First-principles data

crystal, symmetry, case, functional, result, measured
L12 Ru3Nb, Pm-3m, -1.6% biaxial strain in the (111) plane, GGA-PBEsol, mean density of states in a window of roughly ±0.2 eV centred on E_F 1.036 states/eV per atom; ⟨v_F⟩ 5.095 10⁵ m/s; energy relative to the unstrained structure 14.80 meV/atom; average in-plane stress (σ_xx + σ_yy)/2 (tensile > 0) -10.75 GPa, -
Al9WTi2, Fmmm, -, HSE, mean density of states in a window of roughly ±0.4 eV centred on E_F 0.227 states/eV per atom, -
TiSn3S3Se5, P3m1, -, optPBE-vdW, hole effective mass m_h* harmonically averaged over directions 0.717 m₀, -
Hf2PbC, P63/mmc, +1.5% biaxial strain in the (0001) plane, N12, cell volume per atom 18 Å³ per atom, -
SnAgHf4N2, P-6m2, -, GGA-PBEsol, bulk modulus B_0 163 GPa, -
AlMgLiO3, Imm2, -, GGA-PBEsol, cell volume per atom 8 Å³ per atom, -
AuAgZn8, P2/m, -, BEEF-vdW, cell volume per atom 16 Å³ per atom, -
Zr2Cu4ZnAl, P-3m1, -, HSE, cell volume per atom 15 Å³ per atom, -
GaB3Sb2As2, Cm, -, HSE, calculated band-gap energy 0.4 eV, -
InCdRh, Imma, -, AM05, mean density of states in a window of roughly ±0.4 eV centred on E_F 0.347 states/eV per atom; highest zone-center phonon frequency of the computed cell 240.3 cm⁻¹; formation energy referenced to the I4/mcm phases of RhIn2 and RhCd2 -52.04 meV/atom, -
NbNiCu2, P4mm, -, r²SCAN, calculated band-gap energy 0.0 eV, -
RbCsI2Se6, Pm, -, HSE, mean radius of the first coordination shell around the selenium site 2.237 Å, -
ordered MgS0.5Se0.25Te0.25, I-42m, -, r²SCAN, effective mass of electrons 0.29 m₀, -
Na2TaBiO6, R3, -0.8% biaxial strain in the (10-10) plane, r²SCAN, cell volume per atom 12 Å³ per atom, -
In4Te2SeS, R3m, -, N12, hole effective mass m_h* harmonically averaged over directions 0.163 m₀, -
InSc8, I4/mmm, -, HSE, mean density of states in a window of roughly ±0.4 eV centred on E_F 1.206 states/eV per atom, -
K2SiCl6, Fm-3m, -, N12, Poisson's ratio from the Hill-averaged bulk and shear moduli 0.278; polycrystalline longitudinal sound velocity 3.111 km s⁻¹; polycrystalline transverse sound velocity 1.726 km s⁻¹; Debye temperature derived from elastic moduli 194.5 K, -
ordered In0.25Ga0.25Al0.5P, Cm, -3% biaxial strain in the (001) plane, r²SCAN, unit-cell edge length a 12.70 Å; unit-cell parameter b 3.821 Å; c lattice constant 6.969 Å; ρ 3.600 g/cm^3; mean nearest-neighbour (NN) spacing 2.351 Å; shortest In–neighbor distance in the first coordination shell 2.485 Å, -
SiC, P3m1, -, BEEF-vdW, lowest Γ-point phonon frequency excluding acoustic modes (imaginary reported as negative) 166.8 cm⁻¹, -
ordered Cs0.5K0.5GaS2, I422, -, GGA-PBEsol, E_form -1.0 eV per atom, -
carbon dioxide, Pnma, -, r²SCAN+D3(BJ), c lattice constant 3.651 Å; ρ 1.738 g/cm^3; mean nearest-neighbour (NN) spacing 1.160 Å; shortest O–neighbor distance in the first coordination shell 1.160 Å; d_max from O to its first coordination shell 1.161 Å, "CO2 (dry ice, Pa-3): density 1560 kg/m³"
TiGeO4, Cmmm, at 5 GPa, TPSSh, calculated band-gap energy 2.3 eV, -
La2Al2Se, R-3m, -, GGA-PBEsol, bulk modulus B_0 69 GPa, -
Ba4SnP, P4/mmm, on the lattice of Sr4SnP, GGA-PBEsol, ρ_0λ along c 29.31 10⁻¹⁶ Ω m², -